Ti-N bond-breaking reaction in wet etching of an oxidized titanium nitride surface (modeled as the cluster Ti(OH)3-NHTi(OH)3) by aqueous NH3, 3 further explicit waters, etchant at 1 mol/L, a path on which the metal first binds the new group by ωB97M-V/SMD//B3LYP-D4 (remark: this method missed its lab check; the metal has fewer neighbors than in many solids, so may react far more easily than its film; the metal may hold too few waters; ωB97M-V's barriers on metals are below measured ones; forms with a further bridge, which can be much lower, were left out) -> gas-phase electronic part of the Gibbs energy barrier at 25 °C -15.8 kJ/mol, continuum solvation part of the Gibbs energy barrier at 25 °C 43.3 kJ/mol, zero-point part of the Gibbs energy barrier at 25 °C -4.0 kJ/mol, thermal enthalpy part of the Gibbs energy barrier at 25 °C -0.7 kJ/mol, entropic (-TΔS) part of the Gibbs energy barrier at 25 °C 1.9 kJ/mol
aqueous-phase Si–N bond scission by F⁻/NH4⁺ in the SiN_x model cluster Si(NHSiH3)2(NH2)-NH2, 3 further explicit waters, etchant at 1 mol/L, its parts already together, associative path by ωB97M-V/SMD//B3LYP-D4 (remark: this method missed its lab check; ωB97M-V's Si-N barriers are far below those from measured etch rates) -> gas-phase electronic part of the Gibbs energy barrier at 25 °C -36.3 kJ/mol, continuum solvation part of the Gibbs energy barrier at 25 °C 14.8 kJ/mol, zero-point part of the Gibbs energy barrier at 25 °C 10.3 kJ/mol, thermal enthalpy part of the Gibbs energy barrier at 25 °C 0.5 kJ/mol, entropic (-TΔS) part of the Gibbs energy barrier at 25 °C 52.9 kJ/mol
aqueous cleavage of the Ge-O bond of Ge(GeH3)(OH)2-OGeH3 (a cluster model of germanium's native oxide) by H2O2 (keeping its O-O bond), 3 further explicit waters, etchant at 1 mol/L, associative path by ωB97M-V/SMD//B3LYP-D4 (remark: this method missed its lab check) -> gas-phase electronic part of the Gibbs energy barrier at 25 °C -78.3 kJ/mol, continuum solvation part of the Gibbs energy barrier at 25 °C 88.1 kJ/mol, zero-point part of the Gibbs energy barrier at 25 °C 9.5 kJ/mol, thermal enthalpy part of the Gibbs energy barrier at 25 °C -5.5 kJ/mol, entropic (-TΔS) part of the Gibbs energy barrier at 25 °C 68.7 kJ/mol